Crystal; Symmetry; System; Functional; Calculated band-gap energy [eV]
MnFe6Al5; -; film, in (010) orientation,, around 12 Å thick, {110} surface in the parent cubic setting, substitutional Mg on the outermost Al sites; DFT-LDA; 0.00
Nb4Mn5Al(110); P4/mmm, #123; film thickness 6.4 Å; HSE; 0.00